Q: What does r²SCAN give for the point defect S_O (next to 1 Ge) in CaGeO5Ti (No. 15) (sublattice concentration 1/20)?
A: The lattice constant a is 6.725 angstrom, the cell length b is 9.019 angstrom, the unit cell dimension c is 7.274 angstrom, the avg. dopant–NN distance is 2.102 angstrom and the change in cell volume per atom is 3.810 %.